DFT results

Calculations on AlH3(NMe3) adsorbed on bare Mo(110) (molecular adsorption, coverage 0.89 nm⁻²) with rev-vdW-DF2 (remark: at best metastable, as a reacted form is lower in r2SCAN+rVV10) yield a shortest adsorbate–surface Al–Mo distance of 2.59 angstrom.